formula  symmetry  case  method  remark  A_iso(¹⁷⁷Hf) [MHz]  dipolar ¹⁷⁷Hf hyperfine coupling constant T (A∥ = a_iso + 2T) [MHz]
monoclinic HfO2  P21/c  Sn on Hf's site next to W on Hf's site, charge +1, spin 1/2, about C1 symmetry, nucleus: Hf with 7 O at 2.03 to 2.24 Å, 3.29 Å from the atom with the most spin  HSE06  hardly checked against measurements for such a metal; the isotropic part lacks core polarization  6.41  0.37